Computed values

WMoSi2C4 [P3m1, no. 156], superlattice period 1 + 1 by MACE-MPA-0 (machine-learned potential) → arithmetic mean of the Voigt and Reuss shear moduli 92.08 GPa, Young's modulus (Voigt–Reuss–Hill average) 235.3 GPa, max. Γ phonon freq. (computed cell) 681.3 cm^-1
Li3OCl [Pm-3m] by DFT-PBEsol → E_form -1.87 eV/atom
MnSTe [P2/m, no. 10] by rev-vdW-DF2 → average distance d_avg from Te to the 3 nearest atoms 2.671 Å
InSe, sheet, two layers, parallel, Se over In by PBE+D3(BJ) → VBM depth below vacuum 5.64 eV
H2Cd2O2BrCl [P3m1], 1 + 1 superlattice by DFT (LDA) → reciprocal of the direction-averaged inverse hole effective mass 0.818 m_e
ordered Hg0.5Zn0.5S [P63mc, no. 186] by PET-OMat-S (machine-learned potential) → arithmetic mean of the Voigt and Reuss shear moduli 24.13 GPa, Young's modulus (Voigt–Reuss–Hill average) 63.56 GPa, elastic constant C11 85.50 GPa, elastic constant C12 42.51 GPa, elastic constant C13 38.56 GPa, elastic constant C33 113.8 GPa
ordered Sc0.5In0.5N [P3m1, no. 156], superlattice period 2 + 2 by DFT-PBEsol → atomic volume 14.6 Å^3/atom
RuZrPb2O6 [R3m, no. 160] by DFT-PBEsol → net magnetization 0.20 μB/atom
InAlGa2N2As2 [P3m1, no. 156], superlattice period 3 + 3 by rSCAN (remark: doubtful: it includes the strain energy of another functional's geometry) → E_form -0.10 eV/atom
Bi2Te2Se, two-dimensional structure, bilayer, 0° twist, Te atop Se by rSCAN → E_vac − E_CBM 4.57 eV
WO2, two-dimensional structure by PBE0@PBE → VBM depth below vacuum 7.13 eV
GaAlIn2N2As2 [Pmm2, no. 25], superlattice period 2 + 2 by PBE+D3(BJ) → D(E) averaged from about 0.4 eV below to about 0.4 eV above EF 0.241 states/eV per atom